Computed values

PET-MAD-S 1.6 (machine-learned potential) run on tetragonal Hg3WN4 in I-42m finished: cell volume per atom = 16 Å^3/atom
GGA-PBEsol run on Rb2GaH5 in I4mm, on the lattice of Rb2AuH5 finished: lowest zone-centre optic mode frequency (negative when imaginary) = -474.0 cm⁻¹